Simulation summary

Compound	Space group	Functional	Mean electron mass [electron masses]
MnCuBr3	P21/m, #11	r2SCAN+U+rVV10	0.35